Formula & Space group & System & Theory & Remark & Result \\
\hline
Pt$_{4}$Se$_{6}$TeS & No. 8 & - & rev-vdW-DF2 & - & mean separation ⟨d⟩ between tellurium and its 3 closest neighbors 2.655 Å; mean separation ⟨d⟩ between sulfur and its 3 closest neighbors 2.443 Å \\
W$_{14}$TaTi & No. 65 & neutral vacancy on the W sublattice (VW) (site 5 of 6), 32 atoms per supercell & DFT-PBEsol & - & DOS within ~0.4 eV of E$_{F}$ 0.551 states/eV per atom \\
wurtzite cadmium selenide & - & Ca-on-Cd substitution (CaCd), substituted fraction x = 1/18 & PET-OMAD-S (machine-learned potential) & - & substitution energy -2.20 eV \\
Cd4HgSe2Te3 & R3m & (010) surface, 4.5 Å film & DFT-HSE06 & - & calculated E$_{gap}$ 2.55 eV \\
ordered Ta$_{0.75}$Nb$_{0.25}$Ru$_{3}$ & No. 229 & - & revTPSS & doubtful: it includes the strain energy of another functional's geometry & ΔE$_{f}$ -0.15 eV per atom \\
KMnCO3F & P-6c2 & Au substituting for Mn, 1 in 6 & r²SCAN+rVV10 & not the ground state & total magnetic moment per cell 24 Bohr magnetons; largest on-site spin moment 4.376 Bohr magnetons \\
AlTa$_{2}$HfC$_{2}$ & No. 194 & Ti-on-Hf substitution (TiHf), Ti doping level: 12.5% & DFT-PBEsol & - & DOS within ~0.4 eV of E$_{F}$ 0.281 states/eV per atom \\
MgCaBa$_{3}$ & No. 63 & neutral Ba antisite on the Ca site (BaCa), pure-element reservoirs, 30-atom supercell & DFT-PBEsol & - & formation energy 0.06 eV \\
MgBaSiS$_{4}$ & No. 11 & neutral vacancy on the S sublattice (VS) (site 1 of 3), pure-element reservoirs, 28-atom supercell & DFT-r2SCAN & - & formation energy 2.53 eV \\
CuAgHf$_{2}$ & No. 99 & - & SG4 & - & DOS within ~0.4 eV of E$_{F}$ 0.522 states/eV per atom \\
Ni$_{3}$CoFe$_{4}$B$_{4}$ & No. 38 & - & DFT-PBEsol & - & mass per unit volume 8.109 g/cm3; mean NN distance 2.101 Å; lattice parameter a 7.001 Å; length of lattice vector b 4.171 Å; lattice parameter c 7.036 Å; mean separation ⟨d⟩ between cobalt and its 15 closest neighbors 2.446 Å \\
NiPdCo$_{3}$(11-20) surface & No. 160 & 5.1 Å thick film & DFT-HSE06 & doubtful: the run may have ended in a false, metastable or unconverged electronic or spin state & magnetic moment 1.49 Bohr magnetons per atom \\